Q: What does r2SCAN give for Ir14 Mo10 Ru15 Zn21 (C2/m)?
A: The shear modulus G is 104 GPa and the Young's modulus is 271 GPa.

Q: What does r2SCAN give for Ca3CuGa2P3S (R-3m)?
A: The compression modulus is 71 GPa.

Q: What does r2SCAN give for the (001) face of Co1 Fe3 Sc2 (Cmcm)?
A: The work function is 3.01 eV.

Task: estimate the r²SCAN+U, at the ground state's structure result for SrCa2(OH)F5 (R-3m).
Answer: predicted position of the Eu(II) 5d state below the host CB edge -0.05 eV